Computed values

* Ti<sub>5</sub>Hf<sub>7</sub>N<sub>16</sub> (Pm, no. 6): r2SCAN (remark: doubtful: the cell and its end members may not have kept one structure) energy of mixing from Hf3N4 and Ti3N4 in the Pnma structure 26.66 meV/atom